Simulation summary

Within r2SCAN+rVV10, the reaction O-H* + O-SiHMe(OEt)* → (O)2SiHMe* + EtOH (later ligand exchange; following O-H* + SiHMe(OEt)2 → O-SiHMe(OEt)* + EtOH; the grafted Si is bonded to one O of the surface) on SiO2 (amorphous, OH coverage 4.1 nm⁻²) (slab area 1.45 nm² per cell) (remark: one patch of a glass that a learned potential made; the reference surface relaxed to a lower form) is found to have a highest occupied level of the slab (before the step, relative to vacuum) of -7.80 eV, a lowest unoccupied level of the slab (before the step, relative to vacuum) of -1.56 eV and a change in the cell's outward dipole (at the transition state, from the surface before the step) of -0.07 e Å.